First-principles data

| formula | system | functional | remark | quadrupole coupling C_Q of ¹⁷O [MHz] | field-gradient asymmetry η |
|---|---|---|---|---|---|
| amorphous InGaZnO₄ | O atom (bonded to 1 In and 2 Ga; 2.81 Å from the defect) at an O vacancy (charge +2; the missing O was bonded to 1 In, 2 Ga and 1 Zn; nearest metals In at 2.3 Å, Zn at 2.3 Å, Ga at 2.4 Å, Ga at 2.7 Å and Ga at 2.9 Å) | r2SCAN meta-GGA | such values missed their lab check; a learned potential made the glass; includes a lasting rearrangement of the glass | 5.05 | 0.69 |